Calculations on Zn transport along the (11-21)/[1-100] symmetric tilt grain boundary in hexagonal close-packed Ru with r²SCAN (remark: this method missed its lab check) yield an E_segr vs the solute in its ground-state site in bulk Ru (<0 = bound) of -0.60 eV.